Calculated properties

- amorphous SiO2 with 4.1 OH per nm², methoxytrimethylsilane adsorbed, 1.45 nm² cell: rev-vdW-DF2//r2SCAN+rVV10 (remark: not checked against measurements; one patch of a glass that a learned potential made; the slab has a lower form) molecular ΔE$_{ads}$ (negative for binding) -0.98 eV
- bare copper(111), tetrakis(ethylmethylamido)hafnium adsorbed on a full inhibitor layer of butylphosphonic acid (bound by BuPO3H2 → PC4H10O3* + ½ H2; 5.4 per nm²), less one molecule per cell,, 1.48 nm² of surface per supercell: optB88-vdW//r2SCAN+rVV10 (remark: not checked against measurements; the reference layer relaxed to a lower form) molecular ΔE$_{ads}$ (negative for binding) -0.86 eV